First-principles data

Compound  Case  Functional  Remark  Quadrupole coupling C_Q of ¹¹⁵In [MHz]
amorphous InGaZnO4 with a low mass density of 5.24 g cm⁻³  In atom (bonded to 5 O at 2.06 to 2.20 Å), defect-free, melt-quenched sample 6  LAK on r²SCAN geometries  such values missed their lab check, which had only other elements; a learned potential made the glass  -90